DFT results

c-In2O3, oxygen-site carbon, charge +3, spin 1/2, about C1 symmetry, nucleus: In with 5 O at 2.04 to 2.33 Å, 3.8 Å from the atom with the most spin
functional: DD-PBE0 on HSE06 geometries
remark: this charge is never the stable one
quadrupole coupling eQVzz/h of ¹¹⁵In: 378 MHz
net spin on the atom (in its Voronoi cell): 0.035 electrons